{"formula": "Ca2Ag3", "sg": "Cmce, orthorhombic", "xc": "DFT (r2SCAN)", "E_f [eV atom⁻¹]": -0.26}
{"formula": "TmAgSn", "sg": "P63mc, hexagonal", "xc": "DFT (r2SCAN)", "ħω_p [eV]": 2.08, "square root of the mean-square Fermi velocity [×10⁵ m/s]": 5.62, "product of electrical resistivity ρ and carrier mean free path λ [×10⁻¹⁶ Ω m²]": 69.1, "smallest principal plasma frequency [eV]": 1.43, "maximum Drude plasma frequency [eV]": 2.33, "product of resistivity and electron mean free path along the most favourable axis [×10⁻¹⁶ Ω m²]": 56.4}
{"formula": "LaAl3Ge2", "sg": "P63/mmc, hexagonal", "xc": "DFT (r2SCAN)", "bare Drude plasma energy [eV]": 5.53, "lowest bare plasma energy over all polarisations [eV]": 4.08, "lowest plasmon frequency [eV]": 14.40, "localized surface plasmon resonance quality factor −ε_1/ε_2 at 633 nm": 0.52, "absorptance averaged over the solar spectrum in the opaque limit [%]": 29, "VLT (10 nm film) [%]": 20}
{"formula": "Rb3Hg2Br5Cl2", "sg": "I4/mmm, tetragonal", "xc": "r2SCAN+rVV10 shifted to the HSE06 gap", "ordinary refractive index at 589 nm": 2.20, "refractive index n in the crystallographic c direction at λ = 589 nm": 2.19}
{"formula": "Ti5Nb2Mo5", "sg": "C2/m, monoclinic", "xc": "DFT (r2SCAN)", "average volume per atom [Å3/atom]": 16.3}
{"formula": "BaAu3Ga", "sg": "P4/nmm, tetragonal", "xc": "DFT (r2SCAN)", "hyperbolic window width [eV]": 0.00, "average interband ε₂ between 800 and 2500 nm": 33}
{"formula": "TlAg2RuCl6", "sg": "R-3, rhombohedral", "xc": "r2SCAN+rVV10", "m_e* [mₑ]": 7.00}
{"formula": "BaAu3Al2", "sg": "Cmcm, orthorhombic", "xc": "DFT (r2SCAN)", "incompressibility [GPa]": 81}
{"formula": "LaMgAg2Al", "sg": "I-4m2, tetragonal", "xc": "DFT (r2SCAN)", "ε_1 at 633 nm": -9.2, "ε_2 at 633 nm": 13}
{"formula": "Rb2HgZn3F12", "sg": "P21/m, monoclinic", "xc": "DFT (r2SCAN)", "Hg local moment [μ_B]": 0.25}
{"formula": "Tl2Cr2VSe6", "sg": "C2/m, monoclinic", "xc": "DFT (r2SCAN)", "ħω_p [eV]": 1.56, "square root of the mean-square Fermi velocity [×10⁵ m/s]": 2.83, "product of electrical resistivity ρ and carrier mean free path λ [×10⁻¹⁶ Ω m²]": 62.7, "smallest principal plasma frequency [eV]": 1.26, "maximum Drude plasma frequency [eV]": 1.74, "product of resistivity and electron mean free path along the most favourable axis [×10⁻¹⁶ Ω m²]": 51.0}
{"formula": "Na3Ca2NpS6", "sg": "C2/m, monoclinic", "xc": "hybrid DFT (HSE06)", "calculated electronic band gap [eV]": 1.90}
{"formula": "LiPa2UO8", "sg": "F222, orthorhombic", "xc": "r2SCAN shifted to the HSE06 gap", "static refractive index n(0)": 2.18, "high-frequency dielectric constant ε_∞": 4.75, "refractive index at 589 nm": 2.24, "Δn(λ → ∞)": 0.060, "birefringence value (Δn) at λ = 589 nm": 0.059, "Abbe value": 25}
{"formula": "Ni5Si2", "sg": "C2/c", "xc": "DFT (r2SCAN)", "absorption cross section per unit volume of a small sphere in water from 400 to 700 nm [μm²/μm³]": 22, "absorption cross section per unit volume of a small sphere in water from 700 to 1350 nm [μm²/μm³]": 5.6}
{"formula": "NbNi14Cu", "sg": "P4/mmm", "xc": "DFT (r2SCAN)", "niobium 4d occupation number per atom": 4.5, "centroid of the occupied Nb 4d PDOS (E_F = 0) [eV]": -3.59, "nickel 3d occupation number per atom": 8.8, "centroid of the occupied Ni 3d PDOS (E_F = 0) [eV]": -2.19, "copper 3d occupation number per atom": 9.7, "centroid of the occupied Cu 3d PDOS (E_F = 0) [eV]": -2.82}
{"formula": "TlFe2AuI8", "sg": "C2/m, monoclinic", "xc": "r2SCAN+U+rVV10", "average volume per atom [Å3/atom]": 39.4}